Simulation summary

formula	case	method	remark	result
amorphous ZrO2	reaction Zr-O + CH3OH → Zr-OCH3 + H-O of one molecule with one Zr-O bond, at one 2.13 Å bond picked as typical, with the attacked Zr bonded to 6 O, and the leaving O to 3 Zr at angles of 110° and 143° to the bond, in the product	r2SCAN+rVV10	a learned potential made the glass; other bonds change too; the molecule splits at another bond first; the attacked bond doesn't fully break	d(Zr–O) between the attacked and leaving atoms 2.25 Å; distance of the molecule's oxygen atom from the attacked zirconium atom 2.04 Å; separation between the incoming molecule's O and the transferred H 3.15 Å; distance d(O–H) between the leaving and transferred atoms 1.01 Å
a-Zr2Al2O7	reaction Zr-O + H2 → Zr-H + H-O of one molecule with one Zr-O bond, site: 2.17 Å Zr–O bond (typical), attacked Zr CN 7 (O), leaving O with 1 Al and 2 Zr neighbours at 97° and 107° to the bond, molecule present, not yet reacted	r2SCAN+rVV10	a learned potential made the glass	d(Zr–O) between the attacked and leaving atoms 2.18 Å; distance between the attacked Zr and the attacking H of the molecule 4.06 Å; H–H separation between the attacking and transferring atoms of the molecule 0.75 Å; distance d(O–H) between the leaving and transferred atoms 2.13 Å